With r2SCAN on r2SCAN+rVV10 geometries, we obtain for a Mo atom (in MoO2; bonded to 2 O, and to 4 Mo of the surface) of the adsorbed product of the step MoO2Cl* → MoO2* + Cl* (earlier: MoO2Cl2 dissociates at its bond to Cl) on clean (110) surface of molybdenum (surface coverage 0.89 nm⁻²) (remark: the product may have lower forms) a Mo Bader charge (ground state) of 0.76 e, a Bader charge of Mo with the core hole (hole charge included) of 0.44 e and a Bader electrons gained by the adsorbate upon core-hole creation (overestimates the charge transfer) of 1.22.